{"compound": "VAlBi", "space_group": "P3112", "method": "PET-OMat-S (machine-learned potential)", "E_form [eV atom⁻¹]": 0.3}
{"compound": "W3Ti2SiC6", "space_group": "P-62m", "method": "r²SCAN", "E_form [eV atom⁻¹]": -0.2}